DFT results

DFT (LDA) run on lithium calcium silicate (Li2CaSiO4) (I-42m), (100) slab, slab thickness = 7.6 Å (remark: doubtful: it includes the strain energy of another functional's geometry) finished: surface formation energy = 1.45 J/m2
DFT-r2SCAN run on (110) double perovskite barium yttrium tantalate surface (Fm-3m), slab thickness = 11.9 Å finished: surface formation energy = 1.47 J/m2
MACE-MPA-0 (machine-learned potential) run on (100) Be2CaGe2 surface (P4/nmm), slab thickness = 7.9 Å finished: surface formation energy = 0.80 J/m2
DFT-PBEsol run on Al5InP6 (Cm), (010) surface, 5.9 Å film finished: surface formation energy = 1.03 J/m2
PET-OMat-S (machine-learned potential) run on (11-20) AlGaN2 surface (P3m1), slab thickness = 7.9 Å finished: surface formation energy = 1.96 J/m2
DFT-PBEsol run on NiAl2 (P-3m1), (11-20) surface, 7.0 Å film finished: surface formation energy = 1.58 J/m2
DFT-PBE run on (010) Al2B2N3P surface (Cm), slab thickness = 6.7 Å finished: surface formation energy = 1.01 J/m2
Stillinger-Weber (force field) run on tiemannite (mercury selenide), (110) slab, slab thickness = 13.1 Å finished: surface formation energy = 0.53 J/m2
DFT-PBE run on (10-11) rhombohedral bismuth surface (R-3m), slab thickness = 11.3 Å finished: surface formation energy = 0.27 J/m2 [experiment: Bi (phase not stated): mean surface energy = 0.5 J/m² (513 K)]
DFT-PBEsol run on (10-10) NiAs-type chromium monotelluride surface, slab thickness = 10.5 Å finished: surface formation energy = 0.60 J/m2
DFT-PBEsol run on (100) Co2MoVSi2 surface (Pmn21), slab thickness = 5.3 Å finished: surface formation energy = 3.25 J/m2
DFT-PBE run on PtAl (P4/mmm), (110) surface, 11.4 Å film finished: surface formation energy = 0.84 J/m2
DFT (LDA) run on (110) Ti2AlKO6 surface (Amm2), slab thickness = 4.3 Å (remark: doubtful: it includes the strain energy of another functional's geometry) finished: surface formation energy = 0.71 J/m2
DFT-PBE run on LuNiZnIn (F-43m), (110) surface, 9.1 Å film (remark: doubtful: it includes the strain energy of another functional's geometry) finished: surface formation energy = 0.97 J/m2
PW91 run on PtNiGe2 (Pmn21), (010) surface, 11.2 Å film (remark: doubtful: it includes the strain energy of another functional's geometry) finished: surface formation energy = 1.45 J/m2
DFT (LDA) run on Ga3Al2P3As2 (R3m), (11-20) surface, 5.8 Å film finished: surface formation energy = 0.99 J/m2
PET-OMat-S (machine-learned potential) run on KFe2As2 (I4/mmm), (101) surface, 3.6 Å film finished: surface formation energy = 0.78 J/m2
WC run on titanium dioxide (TiO2) (Pnma), (001) slab, slab thickness = 4.5 Å (remark: doubtful: it includes the strain energy of another functional's geometry) finished: surface formation energy = 0.82 J/m2 [experiment: TiO2 (rutile, P42/mnm): mean surface energy = 2.2 J/m² (anhydrous surface)]
DFT-r2SCAN run on lithium (Li) (Fm-3m), (110) slab, slab thickness = 6.1 Å finished: surface formation energy = 0.54 J/m2
AM05 run on (10-10) hexagonal antiperovskite Ba3NBi surface, slab thickness = 6.7 Å (remark: doubtful: it includes the strain energy of another functional's geometry) finished: surface formation energy = 0.44 J/m2
DFT-PBE run on PbSnSSe (R3m), (11-20) surface, 6.4 Å film finished: surface formation energy = 0.35 J/m2
DFT-r2SCAN run on TaSi (P63/mmc), (0001) surface, 19.7 Å film (remark: doubtful: it includes the strain energy of another functional's geometry) finished: surface formation energy = 1.41 J/m2
DFT-PBE run on (001) ullmannite-type PdSbS surface, slab thickness = 6.3 Å finished: surface formation energy = 0.45 J/m2
PBE+D4 run on (11-20) AlGaNP surface (R3m), slab thickness = 3.5 Å (remark: doubtful: it includes the strain energy of another functional's geometry) finished: surface formation energy = 0.72 J/m2
PW91 run on bismuth phosphide (BiP) (R3m), (11-20) slab, slab thickness = 10.2 Å (remark: doubtful: it includes the strain energy of another functional's geometry) finished: surface formation energy = 0.45 J/m2
PET-MAD-S 1.6 (machine-learned potential) run on (10-10) PbMg5 surface (P-62m), slab thickness = 4.8 Å finished: surface formation energy = 0.77 J/m2
DFT-PBEsol run on W4Mo (C2/m), (100) surface, 12.9 Å film finished: surface formation energy = 3.79 J/m2
DFT-PBEsol run on (010) Ca3SrO4 surface (C2/m), slab thickness = 6.9 Å finished: surface formation energy = 1.38 J/m2
DFT-PBEsol run on InGaPSb (R3m), (11-20) surface, 6.3 Å film finished: surface formation energy = 0.43 J/m2
DFT-PBEsol run on (11-20) ZnHgMgTe3 surface (P3m1), slab thickness = 4.5 Å finished: surface formation energy = 0.23 J/m2
DFT-PBE run on Au (Im-3m), (111) surface, 5.6 Å film (remark: doubtful: it includes the strain energy of another functional's geometry) finished: surface formation energy = 0.86 J/m2 [experiment: Au (Fm-3m): mean surface energy = 1.35 J/m² (solid-vapor interface)]
PET-OMat-S (machine-learned potential) run on (111) fluorite-type nickel disilicide surface, slab thickness = 15.7 Å finished: surface formation energy = 1.11 J/m2